Crystal  Symmetry  Case  Method  Remark  Isotropic ²⁷Al HFCC [MHz]  ²⁷Al dipolar hyperfine coupling b (A$_{∥}$ = a$_{iso}$ + 2b) [MHz]
2H-aluminum nitride  -  iridium substituting for aluminum ($\mathrm{Ir_{Al}}$), charge -1, spin 3/2, about C3v symmetry, nucleus: Al with 4 N at 1.84 to 1.91 Å, 3.01 Å from the atom with the most spin, mean of 3 alike  PBEsol on HSE06 geometries  the isotropic part lacks core polarization  5.09  0.54
α-Al2O3  R-3c  C on O's site next to interstitial Cu, charge 0, spin 1/2, about C1 symmetry, nucleus: Al with 5 O at 1.87 to 2.04 Å and 1 C at 1.97 Å, 3.55 Å from the atom with the most spin  r2SCAN on HSE06 geometries  the isotropic part lacks core polarization  37.8  3.72